r²SCAN run on monoclinic HfO2, complex formed by substitutional Si on the Hf site and substitutional Si on the Hf site, charge -2, C1 symmetry, local vibrational mode: the highest of 2, mainly a stretch of O-Si (remark: its lab check passed, but had no case like this) finished: isotope shift of the harmonic wavenumber (³⁰Si in place of ²⁸Si at both of the defect's Si) = -4.9 cm-1, isotope shift of the harmonic wavenumber (¹⁸O in place of ¹⁶O at an O 1.66 Å from the defect's Si) = -34.4 cm-1
r²SCAN run on diamond cubic Si, C at an interstitial site, charge +1, C2v symmetry, local vibrational mode: the 2nd highest of 2 finished: isotope shift of the harmonic wavenumber (¹³C in place of ¹²C at the defect's C) = -27.2 cm-1
r²SCAN run on 4H-SiC (P63mc, hexagonal), complex formed by substitutional N on the C site and substitutional N on the C site, 4H polytype, charge 0, Cs symmetry, local vibrational mode: the 2nd highest of 2, in a phonon gap (remark: its lab check passed, but had no case like this) finished: isotope shift of the harmonic wavenumber (¹⁵N in place of ¹⁴N at both of the defect's N) = -13.3 cm-1, isotope shift of the harmonic wavenumber (³⁰Si in place of ²⁸Si at a Si 1.86 Å from the defect's N) = -2.4 cm-1
r²SCAN run on wurtzite GaN (P63mc), P on N's site next to interstitial H, charge +1, Cs symmetry, local vibrational mode: the 5th highest of 6 found about its light atoms, mostly of atoms other than the defect's H, in a phonon gap (remark: its lab check passed, but had no case like this; the structure may be metastable in r2SCAN) finished: isotope shift of the harmonic wavenumber (D in place of the defect's H) = -7.0 cm-1, harmonic H/D wavenumber ratio (D in place of the defect's H) = 1.016